Computed values

* TiSnS3 (space group Pnma): HSE06 hybrid DFT calculated E$_{g}$ (direct) 0.85 eV
* MgCuAs (magnesium copper arsenide) (space group R3): r2SCAN meta-GGA net magnetic moment μ 0.00 μ_B/atom
* Ca3Cu3ZnAl (space group Cmc21): r2SCAN meta-GGA average volume per atom 20.8 A^3/atom
* PdPb$_{2}$TeO$_{6}$ (space group R$\bar{3}$): r2SCAN meta-GGA net magnetic moment μ 0.00 μ_B/atom